First-principles data

When O vacancy with added H near the amorphous Al2O3/amorphous In3GaZn2O8 interface (1.3 Å into the amorphous Al2O3 from interface 1) is calculated with r²SCAN (remark: one site in one model; a nearby site is lower; a lower state of another sort isn't counted; a lower structure may be missing; the passivant doesn't stay bonded at the defect; includes a wider rearrangement of the stack; its depth differs with its charge; not checked against measurements), the energy released on binding a free H atom, with the Fermi level at the valence-band maximum of amorphous In3GaZn2O8 is 5.23 eV, the binding energy of H relative to a free H atom (positive if bound), Fermi level at midgap of amorphous In3GaZn2O8 is 4.64 eV and the dissociation energy for release of a free H atom, EF = E_CBM of a-In3GaZn2O8 is 4.05 eV.